Zn3CdS4 [P-43m] / HSE06 (remark: doubtful: it includes the strain energy of another functional's geometry) / mixing enthalpy with respect to F-43m ZnS and F-43m CdS: 14.74 meV/atom